First-principles data

H/Si(100)-(2×1) (1 ML, one H per dimer atom), surface Si atom (bonded to H and 2 Si, and to O of the adsorbate; 0.1 Å above the adsorbate-free surface's top heavy atom) beside reacted MoOCl4 (split into Cl4Mo (on H) and O (on Si)), θ = 0.85 nm⁻² / PBEsol ΔSCF on r²SCAN+rVV10 geometries (remark: its lab check passed, but had no case like this; other products may be lower) / BE(Si 2p3/2) relative to E_vac of the surface prior to adsorption (single-line experimental calibration) 105.01 eV / Si 2p3/2 binding energy shift relative to the substrate peak 1.02 eV